First-principles data

compound, symmetry, system, theory, remark, result
monoclinic Ga4TeSeS2, Pm, "sheet, 2 monolayers", r²SCAN+D3(BJ)-ATM, -, theoretical E_gap 1.7 eV
monoclinic Sc3In3Ga2N8, Cm, "neutral Ga on the In site (site 3 of 3), 48-atom cell, chemical potentials of the pure elements", LDA, doubtful: it includes the strain energy of another functional's geometry, energy of formation -0.5 eV